Calculated properties

At the PBEsol on HSE06 geometries level, Sr on Hf's site next to Ta on Hf's site in HfO2 (space group Pca21) (charge -2, spin 1/2, about C1 symmetry, nucleus: Hf with 7 O at 2.04 to 2.26 Å, 3.46 Å from the atom with the most spin) (remark: hardly checked against measurements for such a metal; the electron may be partly the host's own; the isotropic part lacks core polarization) shows an A_iso(¹⁷⁷Hf) of 7.81 MHz and a ¹⁷⁷Hf anisotropic hyperfine parameter b (A∥ = a + 2b) of 0.37 MHz.
According to rev-vdW-DF2, the band of the antisymmetric C-H stretch of CH3 bonded to C (2 modes per cell) at the reacting site after the step O-H* + (O)2Hf(NEtMe)2* → (O)3Hf(NEtMe)* + HNEtMe (earlier: Hf(NEtMe)4 binds at O-H and loses NEtMe as HNEtMe, then the grafted group loses NEtMe as HNEtMe to another O-H) on a-SiO2 (4.1 OH/nm²) (slab model with a cell area of 1.5 nm²) (remark: such values missed their lab check in r2SCAN+rVV10; one small patch, and a learned potential made the glass; the product may have lower forms) has a harmonic vibrational frequency (intensity-weighted average) of 3017 cm⁻¹.